DFT-r2SCAN predicts that interstitial H near the interface of Si3N4 on Si(111) (1.3 Å into the amorphous Si3N4 from interface 2, bonded to 1 N at charge +1, bonded to 1 N at charge -1) (remark: one site in one model; its rebonding leaves an atom further out short of a bond; the H stays a proton, with its electrons on the stack's own atoms; not converged with the cell's size; the same calculation in HSE06 missed its lab check) has a transition level above valence band of Si (0/-1) of 0.73 eV.
r2SCAN on r2SCAN+rVV10 geometries gives a free-standing (001) film of 4 cation layers cut from polar orthorhombic (Pca21) Hf0.5Zr0.5O2 (polar axis c, Hf and Zr in alternate planes, with 2 H2O taken up on each face per 26 Å² cell) (remark: not checked against measurements; includes the effect of the field from its faces' net charge; it may have no barrier to the lower form; only metastable) an excess energy per surface area (mean of both faces, relative to the crystal and free H2O at 0 K) of -0.016 J/m² and an energy relative to the bulk monoclinic (P21/c) phase and free H2O at 0 K of 48.6 meV per cation.
LAK on r2SCAN geometries predicts that a Zn atom (bonded to 4 O; 3.96 Å from the defect) at an O vacancy (charge 0; the missing O was bonded to 1 Ga and 3 Zn; nearest metals Zn at 1.4 Å, Ga at 1.7 Å, Zn at 2.5 Å, Zn at 2.7 Å and Zn at 2.8 Å) in amorphous Ga-Zn oxide (Ga:Zn = 1:2) (remark: such values missed their lab check; a learned potential made the glass) has a quadrupole coupling C_Q of ⁶⁷Zn of 21.9 MHz.
DD-r2SCAN + one-dimensional multiphonon theory with HSE06 coupling gives Al on N's site in wurtzite AlN in P63mc (net spin 3 μB at charge +1 and 2 μB at charge 0) (remark: the carrier changes its orbital on the way; from an extrapolated curve; other routes probably dominate; such values missed their lab check badly, and real capture can be far faster) a direct multiphonon capture cross-section at 300 K (electron capture at charge +1) of 4.9e-21 cm².
HISS gives Va_{As}-C_{As} in GaAs (net spin 1 μB at charge +1 and 0 μB at charge 0) (remark: one charge is never the lowest (negative U); one vibration describes it poorly; from an extrapolated curve; such barriers missed their lab check, and real ones can be far lower) a Marcus capture barrier (hole capture at charge 0) of 0.05 eV.
r2SCAN+rVV10 predicts that GaMe3 adsorbed on hydroxylated MgO(111), with 13.1 bridging OH per nm² (coverage 1.09 per nm², intact) has a net Bader charge on the adsorbate of -0.09 e and a vacuum level shift on adsorption of 1.60 eV.
r2SCAN with half a core hole gives an O atom (neighbours Zn at 1.94 Å (which has 4 O), Ga at 1.98 Å (5 O), Zn at 2.08 Å (4 O), Ga at 2.15 Å (5 O); 2.52 Å from the defect) at an O vacancy (charge +2; the missing O was bonded to 1 In and 2 Zn; nearest metals Zn at 2.0 Å, In at 2.0 Å, Zn at 2.1 Å, Ga at 3.5 Å and In at 3.7 Å) in In-Ga-Zn oxide (amorphous, 1:2:1 metal atomic ratio) (1 eV broadening, energy scale calibrated to ZnO's measured peak) (remark: such values missed their lab check; a learned potential made the glass; includes a lasting rearrangement of the glass) an onset of the O K-edge absorption (where the cross-section reaches 0.25 Mb) of 532.17 eV, a centroid of the O K-edge absorption (over 528 to 548 eV) of 538.67 eV, a peak energy of the O K-edge absorption (1st of 2 peaks) of 534.8 eV and a peak energy of the O K-edge absorption (2nd of 2 peaks) of 538.2 eV.
LAK on r2SCAN geometries gives heavily zirconium-doped GaN (P63mc, 6.25% of the gallium replaced, 2.7×10²¹ dopant atoms/cm³) (periodic array of neutral dopants, at the undoped r2SCAN lattice, no spin-orbit coupling) (remark: not checked against measurements; dopant states pin the Fermi level, so the carrier count is an estimate) a mean energy of the lowest minority-spin Zr d level in the conduction band (above the valence band edge) of 4.66 eV, a bottom of the lowest minority-spin Zr d level in the conduction band (above the valence band edge) of 4.53 eV, a top of the lowest minority-spin Zr d level in the conduction band (above the valence band edge) of 4.73 eV, a filling of the lowest minority-spin Zr d level in the conduction band of 0.0 % and a share on Zr of the lowest minority-spin Zr d level in the conduction band of 67 %.
optB88-vdW//rev-vdW-DF2 gives the reaction AlH(hfac)* → AlH* + hfac* on Al/Cu-terminated η2-CuAl(001) (axes b < c < a) (hfac: hexafluoroacetylacetonate) (remark: this method puts whole depositions too far uphill) a reaction energy (each species adsorbed separately) of 0.75 eV.
DFT-PBEsol predicts that an isolated Pt adatom on Ru(0001) under 3% biaxial tensile strain (remark: the same calculation in r2SCAN+rVV10 missed its lab check on metal adatoms) has an adsorption energy from the free atom (negative if bound) of -6.081 eV.
DFT-r2SCAN predicts that Ru_{Si} in hafnon (HfSiO4) has a distance from the Ru atom to its nearest neighbour, O (charge -3) of 1.98 Å, a displacement of the Ru atom from the lattice site (charge -3) of 0.93 Å, a distance from the Ru atom to its nearest neighbour, O (charge -4) of 1.98 Å and a displacement of the Ru atom from the lattice site (charge -4) of 0.79 Å.
ωB97M-V//ωB97X-D3(BJ) gives the product complex of the gas-phase ligand exchange Rh(acac)(cod) + AlH(CH3)2 → RhH(cod) + Al(acac)(CH3)2 (singlet; acac: acetylacetonate, cod: 1,5-cyclooctadiene) (remark: not checked against measurements) an enthalpy at 298 K relative to the separated reactants of -221.0 kJ/mol.
PBE0-D3(BJ)//ωB97X-D3(BJ) predicts that the reactant complex of the gas-phase oxidative addition Rh(Me-amd)(CO)2 + N2H4 → Rh(Me-amd)(NH2)2(CO)2 (singlet; Me-amd: N,N'-dimethylacetamidinate) (remark: not checked against measurements) has an enthalpy at 298 K relative to the separated reactants of -24.5 kJ/mol.
HSE06 ΔSCF on r2SCAN+rVV10 geometries gives a C atom (bonded to 3 F and C; C-F 1.33 to 1.36 Å, C-C 1.51 Å) of intact adsorbed hexafluoroacetylacetone (enol) on clean (001) face of HfO2 in the monoclinic phase (coverage 0.95 per nm²) (remark: not checked against measurements; the surface is metastable, as it has a lower form; at best metastable, as a reacted form is lower; a bond of the surface opens) a core-level C 1s binding-energy shift (relative to C bonded to 3 F and C in gaseous Hhfac, 1.32, 1.34, 1.35 and 1.54 Å from its heavy neighbours) of -0.82 eV.
DFT-HSE06 gives Hf_{Ga}-Fe_{Ga} in monoclinic Ga2O3 (in its lowest form at each charge) (remark: the supercell may bias an open shell's anisotropy; not checked against measurements) a lowest principal value of the elastic dipole (positive if it expands the crystal) (charge +1, Fermi level at the valence band top) of 9.8 eV, a middle principal value of the elastic dipole (positive if it expands the crystal) (charge +1, Fermi level at the valence band top) of 11.5 eV and a highest principal value of the elastic dipole (positive if it expands the crystal) (charge +1, Fermi level at the valence band top) of 12.1 eV.
rev-vdW-DF2 gives ScCl3 adsorbed on Al/Sc-terminated Al3Sc(111) precovered with 5.2 C2H5 per nm² (1.16 nm² cell) a net Bader charge on the adsorbate of -0.14 e, a work function change on adsorption of 1.44 eV and a highest harmonic wavenumber of the adsorbate of 426 cm-1.
DFT-HSE06 predicts that oxygen vacancy (V_O) in amorphous tin zinc oxide with Sn:Zn = 1:2 (mean over 5 sites with 1 Sn + 2 Zn around the O site) (remark: a learned potential made the glass; not checked against measurements; the RPA puts such levels lower in energy; some of its traps are shallow in r2SCAN, and may ionise in a larger cell) has a transition level below conduction band (+2/0) of 0.23 eV, a transition level below conduction band (+2/0, after any downhill hop at each charge) of 0.09 eV and a transition level below conduction band (+2/0, with both charges kept at one site) of 0.23 eV.
r2SCAN molecular dynamics predicts that the recoil ejection of Ti from the surface of bare TiN(111), ending in Ti (kick along the outward normal to the Ti atom, which has 3 Ti-N bonds to the surface and is outermost, 0.93 nm² cell at 0 K) (remark: not checked against measurements; r2SCAN probably overstates the slab's magnetism; the free atom's calculated spin isn't the real one's) has a threshold recoil energy of 7.01 eV and a ratio of the threshold recoil energy to the frozen-atom removal energy of 1.04.
transition-state theory with Eckart tunneling on ωB97M-V//ωB97X-D3(BJ) predicts that the reaction VOCl3(g) + Si2Cl6(g) → VO(SiCl3)Cl2(g) + SiCl4(g) (remark: not checked against measurements) has a log10 of the rate constant in cm³ molecule⁻¹ s⁻¹ (100 °C, high-pressure limit) of -47.4, a log10 of the rate constant in cm³ molecule⁻¹ s⁻¹ (200 °C, high-pressure limit) of -40.7, a log10 of the rate constant in cm³ molecule⁻¹ s⁻¹ (300 °C, high-pressure limit) of -36.3 and a log10 of the rate constant in cm³ molecule⁻¹ s⁻¹ (400 °C, high-pressure limit) of -33.2.
r2SCAN on r2SCAN+rVV10 geometries gives a C atom (bonded to 3 H and O; one of 2 alike) of intact adsorbed SiMe2(OMe)2 on Cu(111) (clean surface) (coverage 1.14 per nm²) a Bader charge of C (ground state) of 0.43 e.
rev-vdW-DF2 predicts that the reaction HfBr3* → HfBr2* + Br* on Si-terminated HfSi(210) (axes b < c < a) (remark: the saddle has no imaginary mode on a rigid slab) has a Hf-Br distance in the transition state (breaking bond) of 3.74 Å, a net Bader charge on the adsorbate in the transition state of -0.52 e and a zero-point correction to the forward barrier of -0.01 eV.
rev-vdW-DF2 predicts that an ordered monolayer of the phosphonic acid C8H19O3P (R-PO(OH)2 → RPO3* + H2, R = octyl) on unmodified platinum (111) (4.28 molecules per nm², 2 per cell) (remark: this kind of calculation missed its lab check) has a monolayer thickness (from the uncoated surface's top atom to the molecules', not counting H) of 10.7 Å.
RPBE gives Ir(111)-supported Re2 cluster (lowest form found, unreacted with the surface) (remark: the same calculation in r2SCAN+rVV10 missed its lab check) a binding energy per atom against isolated adatoms (positive if bound) of 0.29 eV, an energy to detach one atom as an isolated adatom of 0.59 eV, an energy per atom relative to the bulk metal of 1.87 eV and a binding energy per atom against free atoms (positive if bound) of 5.18 eV.
PBEsol ΔSCF on r2SCAN geometries predicts that H_{i}-Cl_{Te} in CdTe (charge 0, atom: Cl with 3 Cd at 2.62 to 3.22 Å, part of the defect) (remark: such values missed their lab check, which had only other elements) has a core-level Cl 2p binding-energy shift (relative to Cl on Te's site at charge +1) of -0.69 eV.
RPBE predicts that a single Cu adatom on Re(0001) (remark: the same calculation in r2SCAN+rVV10 missed its lab check on barriers) has a hopping diffusion barrier in the easiest direction of 0.165 eV.
ωB97M-V/SMD//B3LYP-D4 gives the second transition state in the aqueous cleavage of the B-O bond of B(OH)2-OSi(OH)3 (a cluster model of borosilicate glass) by water (6 further explicit waters, in pure water, associative path; at this point: H transfer) a B-O Wiberg bond order (bond to the leaving group) of 0.77, an intrinsic atomic orbital charge on the central B of 0.88 e and an intrinsic atomic orbital charge on the leaving O of -0.89 e.
DFT-PBEsol gives Cl substituting for Co at the coincidence interface of B20 CoSi(001) with Ti(0001) (one solute atom per 1.15 nm², matched at 6:15 surface cells, rotated by 0°, Ti strained by 3.4% and -0.5%) (remark: not checked against measurements; an idealized interface, with no sites tried inside the Ti; the partner has distorted; a lower, rearranged form isn't counted; the interface was relaxed in a higher electronic state; the solute relaxes over 1 Å off that site) a segregation energy from a substitutional site in bulk CoSi (negative if bound) (most stable site) of -5.60 eV.
harmonic transition-state theory on RPBE//rev-vdW-DF2 predicts that the reaction Ir(cyclo[CCHCHCHCH])(CO)2* → Ir(CO)2* + cyclo[CCHCHCHCH]* on Si-terminated IrSi(011) (axes b < a < c) (remark: an adsorbate's ring lies on the surface, and has nearly left its metal) has a log10 of the forward rate constant in s⁻¹ (200 °C) of 7.5, a log10 of the forward rate constant in s⁻¹ (300 °C) of 8.6 and a log10 of the forward rate constant in s⁻¹ (400 °C) of 9.4.
DD-PBE0 on HSE06 geometries gives Os_{Ti} in tetragonal TiSrO3 in I4/mcm, #140 (charge +2, spin 1, about C1 symmetry, nucleus: O with 1 Os at 1.88 Å, 1 Ti at 2.12 Å and 2 Sr at 2.71 to 2.79 Å, 1.88 Å from the atom with the most spin, mean of 2 alike) (remark: some of the distortion may be the host's own; the sign means little, as η is near 1) a quadrupole coupling eQVzz/h of ¹⁷O of -2.85 MHz.
DFT-HSE06 gives Ta_{Zr}-Ca_{Zr} in monoclinic ZrO2 in P2_1/c, #14 (charge 0, spin 1/2, about C1 symmetry, nucleus: O with 2 Zr at 2.13 to 2.22 Å and 1 Ca at 2.28 Å, with the most spin) (remark: this charge is never the stable one) a net p spin on the atom (in its PAW sphere) of 0.674 electrons.
PBEsol on HSE06 geometries gives Mg_{Si}-C_{Si} in 4H-SiC (4H polytype, charge -1, spin 1/2, on the quasi-cubic site of Si and the quasi-cubic site of Si, about C1 symmetry, nucleus: C with 3 Si at 1.82 to 1.83 Å and 1 Mg at 2.08 Å, 3.42 Å from the atom with the most spin) (remark: rough, as it's sensitive to the k-mesh) an isotropic ¹³C hyperfine coupling a of 2.57 MHz and an axial ¹³C hyperfine coupling b (A∥ = a + 2b) of 3.04 MHz.
HISS predicts that Va_{N}-P_{N} in GaN (net spin 1 μB at charge 0 and 0 μB at charge -1) (remark: this method missed its lab check) has a transition level above valence band (0/-1) of 3.30 eV and a transition level below conduction band (0/-1) of 0.76 eV.